DFT results

the gas-phase dissociative electron attachment e⁻ + TiOBr → TiO⁻ + Br was studied in r2SCAN-D4//ωB97X-D3(BJ) (remark: not checked against measurements), where its E$_{th}$ (thermochemical, 0 K) equals 3.03 eV.

CoCl$_2$⁺ formation from gas-phase CoHCl$_2$ (e⁻ + CoHCl$_2$ → CoCl$_2$⁺ + H + 2e⁻) was studied in CCSD(T)//ωB97X-D3(BJ) (remark: not checked against measurements; spin-contaminated), where its E$_{th}$ (thermochemical, 0 K) equals 11.85 eV.

Within r2SCAN-D4//ωB97X-D3(BJ), the gas-phase dissociative ionization e⁻ + HfCl3(OPh) → HfCl3⁺ + OPh + 2 e⁻ (remark: not checked against measurements) is found to have an E$_{th}$ (thermochemical, 0 K) of 12.22 eV.

Within ωB97M-V//ωB97X-D3(BJ), the electron-impact fragmentation of ZrH$_4$ gas into the cation ZrH$_3$⁺ and the atomic anion H⁻ (remark: not checked against measurements) is found to have an E$_{th}$ (thermochemical, 0 K) of 9.72 eV.